DFT results

With PET-MAD-S 1.6 (machine-learned potential), we obtain for the Au-In-Sn compound AuInSn2 (P-3m1) a K_0 of 45 GPa.

With SevenNet-0 (machine-learned potential), we obtain for GeSc2Te4 (Cmme) a K_0 of 40 GPa.

With vdW-DF-C09, we obtain for the Ru-Al compound RuAl2 (I4/mmm) a K_0 of 174 GPa.

With MACE-MPA-0 (machine-learned potential), we obtain for fcc Fe (Fm-3m) (remark: not the ground state) a K_0 of 63 GPa. When it is measured, the bulk modulus is 127 GPa (fcc, zero-pressure term of linear pressure fit, synchrotron X-ray diffraction).

With LAK, we obtain for Mo (Im-3m) a K_0 of 244 GPa. Experimentally, Mo (Im-3m) has a bulk modulus of 272.5 GPa (300 K).

With DFT-PBE, we obtain for B3As2Sb (Imm2) (on the lattice of B3P2Sb) a K_0 of 189 GPa.

With PET-MAD-S 1.6 (machine-learned potential), we obtain for YScGa2N4 (yttrium scandium gallium nitride) (R-3m) a K_0 of 203 GPa.

With SevenNet-0 (machine-learned potential), we obtain for ZrTiN2 (P4/mmm) a K_0 of 270 GPa.